crystal, system, theory, remark, nuclear quadrupole coupling constant C_Q of ⁷¹Ga [MHz]
"In-Ga-Zn oxide (amorphous, 2:3:1 metal atomic ratio)", "Ga atom (bonded to 4 O at 1.82 to 1.85 Å), defect-free, melt-quenched sample 4", r2SCAN with semicore states, such values missed their lab check; a learned potential made the glass, -6.2